formula & space group & case & functional & result \\
\hline
rhombohedral SnGeBi$_{2}$Te$_{5}$ & R3m, rhombohedral & +2.4% biaxial strain in the (0001) plane, other dimensions held & rev-vdW-DF2 & energy relative to the unstrained cell 8.943 meV/atom; mean in-plane stress, positive in tension 1.774 GPa \\
4H-ZnS & P63mc & +1.6% biaxial strain in the (0001) plane, other dimensions held & DFT-LDA & energy relative to the unstrained cell 5.974 meV/atom; mean in-plane stress, positive in tension 3.080 GPa \\
GeSc2Se2Te2 & I-4m2 & +0.8% biaxial strain in the (001) plane & GGA-PBEsol & energy relative to the unstrained cell 1.371 meV/atom; mean in-plane stress, positive in tension 1.261 GPa \\
tetragonal ordered ZnTe$_{0.5}$Se$_{0.5}$ & P$\bar{4}$m2, tetragonal & +1% biaxial strain in the (100) plane & Stillinger-Weber (force field) & energy relative to the unstrained cell 1.993 meV/atom; mean in-plane stress, positive in tension 1.225 GPa \\
cubic NiFe$_{7}$ & Im$\bar{3}$m, cubic & -3% uniaxial strain along [110] & MACE-MPA-0 (machine-learned potential) & energy relative to the unstrained cell 7.620 meV/atom; uniaxial stress, positive in tension -6.567 GPa \\
K4ZnP2 & R-3m, #166 & biaxially strained by +1% in the (0001) plane & GGA-PBE & energy relative to the unstrained cell 0.374 meV/atom; mean in-plane stress, positive in tension 0.376 GPa \\
γ-GaSe & R3m & -1.6% biaxial strain in the (0001) plane & SevenNet-0+D3(BJ) (machine-learned potential) & energy relative to the unstrained cell 3.923 meV/atom; mean in-plane stress, positive in tension -1.627 GPa \\
rhombohedral CuNiCo$_{2}$ & R3m, rhombohedral & +0.8% biaxial strain in the (10-10) plane & EAM (force field) & energy relative to the unstrained cell 1.153 meV/atom; mean in-plane stress, positive in tension 2.025 GPa \\
monoclinic NiCoFe & P2/m, monoclinic & +0.8% uniaxial strain along [001] & MACE-MPA-0 (machine-learned potential) & energy relative to the unstrained cell 0.642 meV/atom; uniaxial stress, positive in tension 2.258 GPa \\
wurtzite SiGe & P63mc & -1.2% biaxial strain in the (11-20) plane & LAK & energy relative to the unstrained cell 3.918 meV/atom; mean in-plane stress, positive in tension -2.509 GPa \\
hexagonal MoWS$_{2}$Te$_{2}$ & P$\bar{6}$m2, hexagonal & -3% uniaxial strain along [1-100] & rVV10 & energy relative to the unstrained cell 10.36 meV/atom; uniaxial stress, positive in tension -4.902 GPa \\
SrF2 & Pnma & +3.6% shear strain between [001] and [010] & revPBE+D3(BJ) & energy relative to the unstrained cell 0.619 meV/atom; shear stress 0.371 GPa \\
trigonal ordered In$_{0.75}$Ga$_{0.25}$Se & P3m1, trigonal & +2% biaxial strain in the (0001) plane & PBE+D3(BJ) & energy relative to the unstrained cell 5.214 meV/atom; mean in-plane stress, positive in tension 1.428 GPa \\
tetragonal Hf$_{2}$BaSrO$_{6}$ & P4/mmm, tetragonal & +0.8% biaxial strain in the (110) plane & CHGNet 0.3.0 (machine-learned potential) & energy relative to the unstrained cell 1.578 meV/atom; mean in-plane stress, positive in tension 2.135 GPa \\
Hg5S3SeTe & R3m & -4.5% biaxial strain in the (0001) plane, other dimensions held & CHGNet 0.3.0 (machine-learned potential) & energy relative to the unstrained cell 37.47 meV/atom; mean in-plane stress, positive in tension -5.248 GPa \\
monoclinic GeSi$_{2}$N$_{4}$ & Pm, monoclinic & +3% biaxial strain in the (001) plane & PET-MAD-S 1.6 (machine-learned potential) & energy relative to the unstrained cell 25.69 meV/atom; mean in-plane stress, positive in tension 12.11 GPa \\